Calculated properties

Ta6SnSb (Pm-3) by DFT-PBE => crystal density 14.72 g/cc, E_coh 6.90 eV/atom, DOS at the Fermi level 0.83 per eV per atom